Within vdW-DF2, H₂O₂(ads) on clean Pt(111) (non-dissociative adsorption, θ = 0.94 nm⁻²) (remark: the same calculation in r2SCAN+rVV10 missed its lab check; at best metastable, as a reacted form is lower in r2SCAN+rVV10) is found to have an adsorption energy (negative if bound) of -0.36 eV.
Within optB88-vdW//rev-vdW-DF2, SiH₃N(CH₃)₂ adsorbed on an IrSi(011) slab (axes b < a < c), Si-terminated and precovered with 19.1 Ir per nm² (surface cell area 1.57 nm²) (remark: the same calculation in rev-vdW-DF2 missed its lab check on clean surfaces; it may split as it lands) is found to have an adsorption energy E_ads (negative = bound) of -1.67 eV.
Within RPBE-D3//r2SCAN+rVV10, Ti(OiPr)4 adsorbed on fluorinated bixbyite In2O3(111), with 3.4 bridging F per nm² (non-dissociative adsorption, θ = 0.56 nm⁻²) (remark: not checked against measurements; a bond of the surface opens) is found to have an adsorption energy (negative if bound) of -1.91 eV.
Within r2SCAN+rVV10, SiMe4 adsorbed on bare β-Si3N4(0001) (non-dissociative adsorption, θ = 0.67 nm⁻²) (remark: not checked against measurements; the surface is metastable, as it has a lower form; at best metastable, as a reacted form is lower in r2SCAN+rVV10) is found to have an adsorption energy (negative if bound) of -1.19 eV.